Simulation summary

crystal  space group  system  method  remark  result
clean RuAl(110) surface  -  C atom (in C4O4W; bonded to O and W; one of 3 alike) of reacted W(CO)6 (split into C4O4W (on Al and Ru) and 2 × CO (on Ru)), coverage = 1.00/nm2  RPBE ΔSCF on r2SCAN+rVV10 geometries  its lab check passed, but had no case like this; other products may be lower  C 1s core-level binding energy (CLBE, Fermi-level reference, aligned to one measured peak) 285.05 eV
nickel tin phosphide (Ni₂SnP)  Pnma  relaxed using the r2SCAN functional, b the shortest axis and a the longest  r2SCAN + Boltzmann transport with a constant mean free path  this method missed its lab check; so anisotropic that a polycrystal's value can lie far from the mean  295 K ordinary Hall coeff. (low field, B along a, − for electrons, + for holes) 4.08 ×10⁻¹⁰ m³/C; ordinary Hall coefficient for B ∥ b and ωcτ ≪ 1 at 295 K (RH < 0 for electrons) -1.28 ×10⁻¹⁰ m³/C; low-field ordinary Hall coeff. (295 K, B ∥ c, n-type negative) 1.14 ×10⁻¹⁰ m³/C; direction-averaged initial slope dρ_H/dB of the ordinary Hall resistivity at 295 K (negative if electron-like) 1.32 ×10⁻¹⁰ m³/C
Si nitride Si-N bond cleavage by OH⁻ (Si(NHSiH₃)(NH₂)₂-NHSiH₃ cluster, aqueous phase)  -  3 additional explicit water molecules, 1 M etchant, associative mechanism  PBE0-D3(BJ)/SMD//B3LYP-D4  this method missed its lab check; ωB97M-V's Si-N barriers are far below those from measured etch rates  Δ‡G at 25 °C (greatest increase from the reactants or any preceding local minimum) 61.6 kJ/mol; log10 of the Eyring rate constant per bond (s⁻¹) at 25 °C and 1 M etchant 2.0
La-Ni-Sn compound LaNiSn₂  Cmcm  r²SCAN meta-GGA geometry, axes labelled b, c, a from longest to shortest  HSE06 + Boltzmann transport with a constant relaxation time  the same calculation in r2SCAN missed its lab check on Hall coefficients for a constant mean free path  295 K ordinary Hall coeff. (low field, B along a, − for electrons, + for holes) 7.46 ×10⁻¹⁰ m³/C; ordinary Hall coefficient for B ∥ b and ωcτ ≪ 1 at 295 K (RH < 0 for electrons) 0.139 ×10⁻¹⁰ m³/C; low-field ordinary Hall coeff. (295 K, B ∥ c, n-type negative) 2.05 ×10⁻¹⁰ m³/C; direction-averaged initial slope dρ_H/dB of the ordinary Hall resistivity at 295 K (negative if electron-like) 3.22 ×10⁻¹⁰ m³/C
amorphous In-Ga oxide (In:Ga = 1:1)  -  O atom (bonded to 2 In and 2 Ga at 1.96 to 2.31 Å), defect-free, quenched sample 2  HSE06 on r2SCAN geometries  such values missed their lab check; a learned potential made the glass  C_Q(¹⁷O) -0.72 MHz
orthorhombic Hf₀.₅Zr₀.₅O₂(100) film on an amorphous SiO₂ substrate  -  O atom (bonded to 2 Si at 1.60 to 1.61 Å with an angle of 131°; 4.4 Å from the defect's centre; 2.0 Å into the amorphous SiO2 from the interface) at an O vacancy (charge +2; 0.7 Å into the amorphous SiO2 from the interface) in a stack  r2SCAN ΔSCF on HSE06 geometries  atoms' shifts narrowly missed their lab check; one small model of the interface; the alloy is an ordered stand-in; atoms move off their sites; not converged with the cell's size  O 1s CLS vs. the same atom with the defect absent 0.87 eV
aqueous half-reaction [MoO3F(OH)(H2O)]²⁻ + H⁺ + e⁻ ⇌ [MoOF(OH)4]²⁻  -  -  PBE0-D3(BJ)/SMD//B3LYP-D4 with 12 explicit outer waters  the method's mean absolute error on like measurements is 0.19 V  E° vs SHE 0.03 V
a-Ta₂O₅ with an OH site density of 4.7 sites/nm²  -  reaction O-H* + HfCl4 → O-HfCl3* + HCl at a full inhibitor layer of acetic acid (bound by AcOH + OH* → C2H3O2* + H2O; 3.9 per nm²), less one molecule per cell,, surface cell area 1.27 nm², p = 10 Pa  transition-state theory on rev-vdW-DF2//r2SCAN+rVV10  not checked against measurements; one patch of a glass that a learned potential made; other bonds change too; the slab has a lower form; with estimated vibrations  log10(k_−1/s⁻¹) for the reverse step at 250 °C 10.1; Arrhenius desorption energy E_des of the gaseous product, T = 250 °C 0.35 eV; log10 of the rate coefficient for desorption of the gaseous product in s⁻¹ at 250 °C 12.1
beryllium interstitial in amorphous Al₂O₃  -  Fermi level at the middle of the band gap  PBEsol on r2SCAN geometries  not checked against measurements; a learned potential made the glass  energetically favoured charge state 2 e
amorphous-phase InGaZnO₄  -  O atom (bonded to 1 In and 2 Ga; 3.58 Å from the defect) at interstitial H (charge +1; as a hydroxyl; nearest metals Zn at 2.2 Å, Ga at 2.3 Å, In at 2.4 Å, In at 2.6 Å and Zn at 2.7 Å)  r2SCAN  not checked against measurements; a learned potential made the glass; without the cell's charged background, about 0.2 eV higher per unit of positive charge; with the core hole its sign may differ  initial-state O 1s core-level binding energy shift relative to the O average in the defect-free film 0.44 eV; O 1s binding energy shift in the initial-state approximation, relative to the same atom without the defect 0.19 eV
Zn_5/ML-WSe₂ (ML = monolayer)  -  no reaction with the surface  PBEsol  the same calculation in r2SCAN+rVV10 missed its lab check; a larger cell may hold a lower, longer shape  energy of the heaped or upright form less the flat-lying form 0.01 eV
lithium–strontium neutral-atom pair in isolation  -  lowest state found, E(AB) − E(A) − E(B)  scalar-relativistic ωB97M-V  not checked against measurements  E_int at R = 0.1 Å 7940.7 eV; E_int at R = 0.125 Å 5504.6 eV; E_int at R = 0.15 Å 3985.4 eV; E_int at R = 0.2 Å 2299.4 eV; E_int at R = 0.25 Å 1471.9 eV; E_int at R = 0.3 Å 1017.5 eV
an isolated pair of neutral Cr and Rb atoms  -  lowest electronic state found, spin-unrestricted  scalar-relativistic Hartree-Fock  unlike r2SCAN's  2M_S at R = 1.2 Å 5; 2M_S at R = 1.3 Å 5; 2M_S at R = 1.4 Å 5
aluminum–bromine neutral-atom pair in isolation  -  projectile: Al, target: Br at rest, energy: lab frame, scattering: classical, potential: repulsive part, state: lowest found  scalar-relativistic r2SCAN  not checked against measurements  nuclear stopping power per unit atomic number density at 134 eV 177 eV Å²; nuclear stopping power per unit atomic number density at 401 eV 297 eV Å²; nuclear stopping power per unit atomic number density at 1338 eV 493 eV Å²; nuclear stopping power per unit atomic number density at 4013 eV 676 eV Å²
bilayer of GaSe-type In2SSe (Se-In-In-S from the bottom) on InSe with its upper layer shifted 7/12 of the cell's long diagonal from AbbA AccA stacking  -  sites lettered from the bottom, anions in capitals, strained to a common lattice, AbbA BaaB is at 1/3  r2SCAN+rVV10  not checked against measurements  energy relative to AbbA BaaB stacking 11.83 meV per unit cell; interlayer gap Δz between the interfacial atomic planes 3.204 angstrom; dipole potential step (upper vacuum relative to lower vacuum) -174.5 mV
zincblende Ge₀.₅Si₀.₅  -  substitutional C on the Si site, modeled as ordered, uncharged defects at 1E20/cm³  PBEsol (partly with r2SCAN force constants) + T-matrix and Boltzmann transport  the same calculation in r2SCAN missed its lab check; the real, disordered material conducts heat much less well  decrease in the lattice contribution to the thermal conductivity at 300 K 28 %; excess thermal resistivity at 300 K 3.7 m K/kW
the gas-phase reaction BeEt2 → BeHEt + C2H4  -  -  ωB97M(2)//PBE0-D3(BJ)  not checked against measurements  enthalpy of reaction at 298 K 123.9 kJ/mol
bond-switch-generated a-SiO₂ of normal density  -  one Kr atom, at one cell's limiting aperture, a ring window of 10 Si and 10 O atoms, centered 2.59 Å from the closest atom of the undeformed glass, nearest contact Kr–O 2.85 Å  r2SCAN+rVV10  the glass is a bond-switching model  distance covered in the barrier-crossing hop 6.8 angstrom; largest shift in position of a glass atom from before to after the hop 0.2 angstrom; single-hop migration barrier from the shallower site (coarser settings) 0.66 eV; hopping barrier for that one jump from its deeper minimum, using coarser settings 0.77 eV
Mo  Im3̄m  stretched along [100], otherwise unconstrained  r2SCAN  -  strain energy at 1% tensile strain 1.9 meV atom⁻¹; strain energy at 2.5% tensile strain 11.8 meV atom⁻¹; strain energy at 5% tensile strain 45.1 meV atom⁻¹; strain energy at 7.5% tensile strain 96.0 meV atom⁻¹; strain energy at 10% tensile strain 159.5 meV atom⁻¹; strain energy at 12.5% tensile strain 230.3 meV atom⁻¹
monolayer WS₂ sandwiched between two MoS₂ monolayers in the AbA BaB AbA configuration  -  site letters run upward, cations lowercase and anions uppercase, layers constrained to equal in-plane lattice constants  rev-vdW-DF2  not checked against measurements  absolute VBM position (referenced to the vacuum above) -5.527 eV; EC − E_vac,top -4.449 eV
stack of monoclinic HfO2(001) between TiN(111) electrodes  -  at interface 2  HSE06  one small model of the interface; this method failed its lab check on electron barriers  p-type SBH, EF − E_VBM(oxide) 4.47 eV
Cu  Fm3̄m  step edge parallel to [001] between (110) terraces, non-reconstructed, one atomic layer in height  r2SCAN+rVV10 on rescaled PBEsol geometries  this method missed its lab check; not converged with the slab's thickness or the k-mesh; sensitive to numerical error, as the lowest step costs so little  edge energy per length divided by that of the step parallel to [11̄0] 7.50
solid Al(NMe3)2Cl2H  -  orthorhombic molecular crystal, Pnma (No. 62), Z = 4  rev-vdW-DF2  -  ρ_calc 1.271 g/cm^3; shortest unit-cell edge 9.097 angstrom; second-largest lattice constant 10.411 angstrom; longest unit-cell edge 11.982 angstrom
SiBr2CH3 adsorbed on Si-terminated C54-TiSi2(111)  -  -  rev-vdW-DF2  this method missed its lab check  E_f (vs. CH₄(g), SiH₄(g), HBr(g), H₂(g)) -2.30 eV